1. Bi2Eu2Te2S3 (P-3m1): r2SCAN+rVV10 average volume per atom 29 Å3/atom